Calculated properties

## PbLaPaO2 (I4mm)
r2SCAN meta-GGA results
calculated bandgap: 0.0 eV

## tetragonal Pd₁₂NbLa₃ (P4/mmm)
r2SCAN meta-GGA results
calculated bandgap: 0.0 eV

## Yb2Si2O7 (C2/m)
HSE06 hybrid DFT results
calculated bandgap: 4.8 eV

## monoclinic Al₂GaBiSe₆ (C2/c)
HSE06 hybrid DFT results
calculated bandgap: 2.5 eV

## BaAs2 (Pc)
HSE06 hybrid DFT results
calculated bandgap: 0.8 eV

## monoclinic C₁₁H₁₃CuNO₆ (P2₁)
HSE06 hybrid DFT results
calculated bandgap: 3.6 eV

## cubic Hg₃Zr (Pm3̄m)
r2SCAN meta-GGA results
calculated bandgap: 0.0 eV
expt.: band gap = 0 eV (a metal, no gap)

## cubic AgNa₃Br₄ (Pm3̄m)
HSE06 hybrid DFT results
calculated bandgap: 2.7 eV

## monoclinic YEr₂K₃S₆ (C2/m)
HSE06 hybrid DFT results
remark: 4f levels left out
calculated bandgap: 3.3 eV

## triclinic Sr₃Ca₂P₃O₁₂F (P1)
HSE06 hybrid DFT results
calculated bandgap: 7.3 eV

## triclinic C₁₉H₁₅FO₂ (P1̄)
HSE06 hybrid DFT results
calculated bandgap: 3.6 eV

## Cs2Sb4S7 (P21/c)
HSE06 hybrid DFT results
calculated bandgap: 2.3 eV

## orthorhombic AuLaOSe (Cmme)
HSE06 hybrid DFT results
calculated bandgap: 1.6 eV

## monoclinic Fe₃Sr₈N₈ (C2/m)
HSE06 hybrid DFT results
calculated bandgap: 0.0 eV

## orthorhombic FeNb₂Si₂ (Immm)
HSE06 hybrid DFT results
calculated bandgap: 0.0 eV

## rhombohedral Sn₂Ti₅C₃ (R3̄m)
HSE06 hybrid DFT results
calculated bandgap: 0.0 eV